Calculated properties

Within HSE06, a Hf-on-Ge substitution in quartz-type germanium oxide (in its lowest form at each charge) (remark: not checked against measurements) is found to have a relaxation volume (charge +1, Fermi level at the valence band top) of 15.1 Å³ and a relaxation volume (charge +1, Fermi level at the conduction band bottom) of 24.1 Å³.

Within PBEsol, the Si interstitial in C-type yttrium(III) oxide (in the lowest form on its migration path) (remark: not checked against measurements) is found to have a relaxation volume (charge +4, Fermi level at the valence band top) of 21.7 Å³ and a relaxation volume (charge +4, Fermi level at the conduction band bottom) of 38.1 Å³.